DFT-r2SCAN run on hexagonal Laves phase Ir₃Mg₂Si, (101̄2) slab finished: electron work function = 4.17 eV
DFT-r2SCAN run on Hf₄Cs₂Sb₄ON (P4/mmm) finished: calculated bandgap energy = 0.00 eV
DFT-r2SCAN run on lithium orthoniobate (I4̄2m) finished: modulus of rigidity (G) = 34 GPa, elastic modulus (E) = 87 GPa
the study of a defect (r2SCAN, against HSE06's band edges) run on CdMgTe₂ (R3m), interstitial H atom finished: defect formation energy E_f (EF at midgap, most favorable chemical potentials) = 2.07 eV